Computed values

Crystal; Case; Theory; Remark; E_elec rel. to isolated reactants (INT, adduct) [kJ/mol]
aqueous cleavage of the Si-O bond of Si-OH at a corner of the cube Si8O12, whose other corners bear H (a cluster model of SiO2) by water (helped by H3PO4); plus 3 explicit H2O, etchant conc. 1 M, proceeding associatively; ωB97M-V/SMD//B3LYP-D4; "this method missed its lab check; a structure keeps a stray imaginary mode"; -5.2